First-principles data

| compound | space group | case | functional | Debye temperature ΘD from the average sound velocity [K] |
|---|---|---|---|---|
| La2S2HF | P-6m2 | - | r²SCAN | 383.1 |
| Rb6H4ClF | C2/m | - | GGA-PBEsol | 193.7 |
| copper germanium telluride | Imm2 | at 2 GPa | GGA-PBEsol | 219.5 |
| SrIrPd | Imma | - | r²SCAN | 269.0 |